First-principles data

SnSiO<sub>4</sub> (space group P2), (100) biaxial strain, ε = +0.8% / MACE-MPA-0 (machine-learned potential) / V/N: 15.0 A^3/atom